Simulation summary

With DD-PBE0 on HSE06 geometries, we obtain for a nearest-neighbor v_Ga–Sc_Ga pair in wurtzite gallium(III) nitride in No. 186 (charge -1, spin 1, about Cs symmetry, nucleus: Ga with 4 N at 1.92 to 1.94 Å, 1.93 Å from the atom with the most spin, mean of 2 alike) a quadrupole coupling eQVzz/h of ⁶⁹Ga of 9.43 MHz and a net spin on the atom (in its Voronoi cell) of -0.002 electrons. With PBEsol on HSE06 geometries, we obtain for a nearest-neighbor Ca_Ga–Al_Ga pair in beta-gallia in No. 12 (charge 0, spin 1/2, on the Ga site with 6 O at a mean 2.00 Å and the Ga site with 6 O at a mean 2.00 Å, about C1 symmetry, nucleus: Ga with 4 O at 1.83 to 1.87 Å, 4.19 Å from the atom with the most spin) a quadrupole coupling eQVzz/h of ⁶⁹Ga of 14.7 MHz and a net spin on the atom (in its Voronoi cell) of 0.001 electrons.